Within RPBE//r2SCAN+rVV10, partially F-substituted Ge(111):H (one H per top Ge atom, 4.8 H nm⁻² exchanged for F) (1.25 nm² cell) (remark: r2SCAN+rVV10 missed its lab check on level shifts) is found to have a change in the vacuum level from the unmodified surface, with potentials aligned deep in the slab of 1.75 eV.
a shorted capacitor of polar (Pca21) Hf0.5Zr0.5O2 (001) between Ta-ended TaN(111) electrodes (8 cation planes thick, ordered alloy, rock-salt TaN strained to fit the film, abrupt single-domain model, polarization counted from cubic fluorite, with 1/2 O removed and 1/2 F added for each outermost cation at its top interface, polarized away from the top interface) was studied in PBEsol with a finer k-mesh on r2SCAN+rVV10 geometries (remark: not checked against measurements; an electrode reconstructed in the reference capacitor; includes any change in the interface's reconstruction), where its energy change from the stoichiometric interface (relative to O2 and F2 at 0 K, uncorrected) equals 0.79 eV per O replaced.
The band of the symmetric Si-C stretch of CH3 bonded to Si (one mode per cell) at the reacting site after the step SiMe3(NMe2) → SiMe3* + NMe2* on bare h-La2O3(0001) (1.2 nm² cell) was studied in r2SCAN+rVV10 (remark: not checked against measurements; the product may have lower forms), where its absolute IR intensity A per cell (E-field perpendicular to the surface) equals 0.2 km/mol.
Within optB88-vdW//rev-vdW-DF2, Ru(acac)3 adsorbed on Ru(0001) precovered with 5.7 CO per nm² (1.59 nm² cell, acac: acetylacetonate) (remark: the same calculation in rev-vdW-DF2 missed its lab check on clean surfaces) is found to have an E_ads (negative if bound) of -2.99 eV and an adsorption energy relative to that on the clean surface (positive = destabilized) of 0.09 eV.
Within r2SCAN on r2SCAN+rVV10 geometries, a Br atom (bonded to 3 W of the surface; one of 2 alike) of reacted Br2 (split into 2 × Br (on W)) on adsorbate-free W(110) (coverage 0.88 per nm²) (remark: other products may be lower) is found to have a Bader charge on Br in the ground state of -0.54 e, a Q_Bader of Br (final state, incl. core-hole charge) of -0.07 e and an adsorbate Bader electron gain in the core-hole state (overstates charge transfer) of 0.55.
the gas-phase dissociative ionization e⁻ + Mg(NH2)(NHtBu) → Mg(NH2) + NHtBu⁺ (rearranged) + 2 e⁻ was studied in ωB97M-V//ωB97X-D3(BJ) (remark: not checked against measurements), where its thermochemical threshold at 0 K equals 8.32 eV.
Within r2SCAN+rVV10//rev-vdW-DF2, CHCHO* dissociation to C2H2* + O* at the (100) surface of iridium (remark: not checked against measurements) is found to have a ΔE_rxn (species adsorbed separately) of -0.38 eV.
F on O's site next to N on O's site in cubic Y2O3 (Ia-3) (charge -1, spin 1/2, about C1 symmetry, nucleus: O with 4 Y at 2.21 to 2.30 Å, 4.56 Å from the atom with the most spin) was studied in r2SCAN on HSE06 geometries (remark: this charge is never the stable one; in a test radical the isotropic part was over 25% off the all-electron value), where its ¹⁷O isotropic hyperfine coupling constant equals -17.8 MHz and its anisotropic ¹⁷O hyperfine coupling constant b (A∥ = a + 2b) equals -3.91 MHz.
The reaction PH3(g) → PH2* + H* (dissociative adsorption) at the two atoms of one dimer (bare As and bare As) on clean AlAs(001)-c(4×4)β (the dimer is the middle one of its block, 1.28 nm² cell) was studied in r2SCAN+rVV10 (remark: other bonds change too), where its ZPVE correction to the reaction energy from separated reactants to the product equals 0.02 eV.
A C_Al-Ga_Al pair in corundum (alumina) (charge +3, spin 1, about C1 symmetry, nucleus: Ga with 5 O at 1.84 to 2.11 Å, part of the defect, 3.36 Å from the atom with the most spin) was studied in DD-PBE0 on HSE06 geometries (remark: the isotropic part lacks core polarization), where its isotropic hf interaction constant a of ⁶⁹Ga equals -2.21 MHz and its anisotropic part (A∥ − a_iso)/2 of the ⁶⁹Ga hyperfine interaction equals 0.28 MHz.
Within PBEsol ΔSCF on r2SCAN geometries, an O atom (bonded to 4 Al at 1.84 to 2.18 Å; 2.9 Å from the defect's centre; 5.0 Å into the amorphous Al2O3 from the electrode's outer plane) at an O vacancy (2.1 Å into the amorphous Al2O3 from the electrode's outer plane) in a stack of amorphous Al2O3 between TiN(001) electrodes with 5.2 more O per nm² (remark: atoms' shifts narrowly missed their lab check; one small model of the interface; the stack has a lower, rebuilt form) is found to have an O 1s binding energy shift with respect to the same atom without the defect of 1.02 eV, a ΔE_B^initial(O 1s) vs. the same atom without the defect of 1.30 eV and a final-state contribution to the O 1s core-level shift relative to the same atom without the defect of -0.28 eV.
Within r2SCAN on HSE06 geometries, a Ge_Zr-Hf_Zr pair in monoclinic zirconia (charge +1, spin 1/2, about C1 symmetry, nucleus: O with 1 Hf at 2.13 Å and 2 Zr at 2.21 to 2.22 Å, with the most spin) (remark: in a test radical the isotropic part was over 25% off the all-electron value) is found to have a ¹⁷O isotropic hyperfine coupling constant of -87.9 MHz and an anisotropic ¹⁷O hyperfine coupling constant b (A∥ = a + 2b) of -107 MHz.
Within r2SCAN+rVV10, the reaction SiCl3CH3(g) → SiCl2CH3* + Cl* (dissociative adsorption; SiCl2CH3 goes to the C atom and Cl to the Si atom) at two bonded surface atoms (bare Si and bare C) on 4H-SiC(11-20) slab with the remaining surface sites capped by H atoms (1.07 nm² cell) (remark: so low a frequency is only rough) is found to have a lower bound for the imaginary frequency ν‡ at the saddle point of 94 1/cm.
Within r2SCAN+rVV10, a gain peak (mostly the O-H stretch of hydrogen-bonded OH bonded to two Hf; the higher in wavenumber of 2 such) in the infrared difference spectrum (after less before, reacting groups only, field normal to the surface, 20 cm-1 line width) of the step O-H* + Si(nPr)Cl3 → O-Si(nPr)Cl2* + HCl on hydroxylated monoclinic HfO2(-111), with 2.3 terminal OH and 2.3 bridging OH per nm² (1.3 nm² cell) (remark: not checked against measurements; the product may have lower forms) is found to have an IR band strength gained per cell, quoted for a single line with the same peak height of 43 km/mol.
the gas-phase abstraction SiF4 + SiCl3 → SiF3 + SiCl3F was studied in ωB97X-D3(BJ), where its ΔS‡(298 K, 1 bar) relative to separated reactants on the doublet surface equals -149.3 J/(mol K) and its ZPE(TS) − ΣZPE(isolated reactants) for the doublet path equals 0.2 kJ mol⁻¹.
Al(CH3)2Cl adsorbed on Al-terminated RuAl(100) precovered with 13.0 F per nm² (1.07 nm² cell) was studied in RPBE//rev-vdW-DF2 (remark: the same calculation in rev-vdW-DF2 missed its lab check on clean surfaces; the surface itself rearranges; the layer rearranges into a higher form than its reference, and a lower one may exist; an adsorbed state may be short-lived), where its E_ads (negative if bound) equals -0.26 eV.